{"compound": "Hf3ZrO8", "space_group": "I-42m", "system": "(001) surface", "method": "the study of adsorption in HSE06+D4 (starting from r2SCAN's structures)", "remark": "on one of two sides that nearly tie", "adsorption energy of fluorine from HSE06 with the D4 dispersion correction [eV]": 1.30}
{"compound": "Al₂InO₆Sc", "space_group": "P2/m", "system": "(100)-oriented surface", "method": "the study of adsorption in HSE06+D4 (starting from r2SCAN's structures)", "adsorption energy of fluorine from HSE06 with the D4 dispersion correction [eV]": 1.66}
{"compound": "AlGaO₃", "space_group": "P2₁/m", "system": "(100)-oriented surface", "method": "the study of adsorption in HSE06+D4 (starting from r2SCAN's structures)", "adsorption energy of fluorine from HSE06 with the D4 dispersion correction [eV]": 2.84}